crystal, space group, system, method, remark, result, measured
C3NbTaW, P3m1, -, r2SCAN, -, DOS within ~0.2 eV of EF 0.392 states/eV per atom, -
CrS, P6_3/mmc, -, HSE06, not the ground state, DOS within ~0.2 eV of EF 0.304 states/eV per atom; spin polarization near the Fermi level 20.99 %; highest spin moment of any atom 3.259 μB, "CrS (monoclinic, C2/c): ordered moment = 3.4 μB (for Cr, neutron diffraction)"
NiPt2Si3, R3m, -, r2SCAN+rVV10, -, DOS within ~0.2 eV of EF 0.366 states/eV per atom, -
BaRhIrSn2, I-4m2, -, HSE06, -, DOS within ~0.2 eV of EF 0.257 states/eV per atom; isotropic shear modulus μ (Hill approximation) 43.94 GPa; Hill Young's modulus EH 109.3 GPa; elastic modulus C11 146.6 GPa; elastic modulus C12 51.53 GPa; elastic modulus C13 48.04 GPa, -
Ag5AlZn4, P4/mmm, -, r2SCAN, -, DOS within ~0.2 eV of EF 0.224 states/eV per atom, -
Pt2Si3, P-3m1, -, MGGAC, -, DOS within ~0.2 eV of EF 0.391 states/eV per atom, -
Ge2NbZr2, P4/mbm, -, AM05, -, DOS within ~0.2 eV of EF 0.497 states/eV per atom, -
PdAu6Sn, I4/mmm, -, r2SCAN+D3(BJ)-ATM, -, DOS within ~0.2 eV of EF 0.248 states/eV per atom, -
Sn2Ge, Fm-3m, -, PBEsol, -, DOS within ~0.2 eV of EF 0.401 states/eV per atom; Fermi-surface average of vF 9.521 10⁵ m/s, -
InPd3Sn2, P4mm, -, rev-vdW-DF2, -, DOS within ~0.2 eV of EF 0.265 states/eV per atom, -
Pd2PtZn6, C2/m, -2.25% biaxial (001) strain at constant perpendicular cell length, PBEsol, -, DOS within ~0.2 eV of EF 0.253 states/eV per atom; strain energy per atom 14.97 meV per atom; avg. in-plane stress (+ = tension) -8.148 GPa, -
WIr2Ga, P4/mmm, -, HSE06, -, DOS within ~0.2 eV of EF 0.198 states/eV per atom; Fermi-surface average of vF 10.27 10⁵ m/s, -
Pd5Sn, C2/m, -, LDA, -, DOS within ~0.2 eV of EF 0.609 states/eV per atom, -
Co6MoTa, P-6m2, -, PBEsol, -, DOS within ~0.2 eV of EF 0.981 states/eV per atom, -
BSiTi3, Cmcm, at 4 GPa, r2SCAN, -, DOS within ~0.2 eV of EF 0.629 states/eV per atom, -
Mn2Pd4InSb, R-3m, -, HSE06, -, DOS within ~0.2 eV of EF 0.304 states/eV per atom; spin polarization near the Fermi level -11.07 %; highest spin moment of any atom 4.497 μB, -
Hf2VNi3, R-3m, -, r2SCAN, -, DOS within ~0.2 eV of EF 1.060 states/eV per atom, -
Au3FO4S, P-43m, -, r2SCAN, -, DOS within ~0.2 eV of EF 0.362 states/eV per atom, -
Hf3SSe2Te3, P3m1, under biaxial strain of +0.8% in the (0001) plane, LDA, -, DOS within ~0.2 eV of EF 0.230 states/eV per atom, -
FeMnPt2, Pmmm, -, rVV10, not the ground state, DOS within ~0.2 eV of EF 0.914 states/eV per atom; Fermi-surface average of vF 3.336 10⁵ m/s; spin polarization near the Fermi level -32.08 %; isotropic shear modulus μ (Hill approximation) 65.66 GPa; Hill Young's modulus EH 174.1 GPa; highest spin moment of any atom 3.676 μB, -
AuCrFe2N, P4/mmm, -, MVS, -, DOS within ~0.2 eV of EF 0.720 states/eV per atom; spin polarization near the Fermi level -40.13 %; highest spin moment of any atom 2.785 μB, -
MnNi6Zn, P4/mmm, -, vdW-DF, -, DOS within ~0.2 eV of EF 0.970 states/eV per atom; spin polarization near the Fermi level -18.83 %; highest spin moment of any atom 3.083 μB, -
CCu3S4, I-42m, under uniaxial strain of -1% in the [001] direction, r2SCAN, "doubtful: the average over energy may be far from the value at the Fermi level itself, and can even change the other way", DOS within ~0.2 eV of EF 0.626 states/eV per atom, -
Cr7Ge, Pm-3, under biaxial strain of -2% in the (111) plane, HISS, -, DOS within ~0.2 eV of EF 0.441 states/eV per atom; strain energy per atom 4.977 meV per atom; avg. in-plane stress (+ = tension) -4.277 GPa, -